Computed values

Compound & Space group & Functional & Calculated least direct gap [eV] & Density [g/cm³] & Energy above competing phases [meV/atom] & observed \\
\hline
Zn2Ti3O8 & P63mc, No. 186 & r2SCANh & 3.77 & 4.75 & 43 & ZnTi1.5O4 (alloy, spinel, Fd-3m): density 4.52 g/cm³ (X-ray density) \\